formula; space group; method; remark; magnetic moment [μB per atom]
BaFeZnP2; P4/nmm; DFT (r2SCAN); -; 0.00
Ti3RuGa2Ge3; P-421m; DFT (r2SCAN); the magnetic order is undecided; 0.08
NiMn2TeO6; R3; r²SCAN+U; -; 0.20
Ti2Se5; P21/m; DFT (r2SCAN); -; 0.00
Ni3Ga2Ge; P-6m2; DFT (r2SCAN); -; 0.00
Pd3B2; C2/m; DFT (r2SCAN); -; 0.00
LiAgSn2F10·2H2O; P1; DFT (r2SCAN); -; 0.00
PbNiF6; Fm-3m; DFT (r2SCAN); -; 0.00
CsInSiO4; R-3; r²SCANh; -; 0.00
NaZnAl2N3; Pmn21; DFT (r2SCAN); -; 0.00
Zn2N; R-3m; DFT (r2SCAN); -; 0.00
Cu5TeS4; P-3m1; HSE06+D3; -; 0.01
LaAl4Si3; P21/c; DFT (r2SCAN); -; 0.00
Hf2MnCo; P4/mmm; DFT (r2SCAN); -; 0.07
Cu2Co2O3; Amm2; r²SCAN+U; -; 0.00
Sm4EuNi3C; Pmmn; DFT (r2SCAN); 4f moments left out; 0.00